Computed values

r2SCAN run on cubic perovskite SrTaO3, Kr interstitial (Kr_{i}) finished: binding energy of an extra krypton atom to the host lattice = -7.57 eV, relaxation volume Ω_rel of an interstitial krypton atom = 16.7 Å3, change in total magnetization of the cell upon insertion of one Kr atom = 0.00 μ_B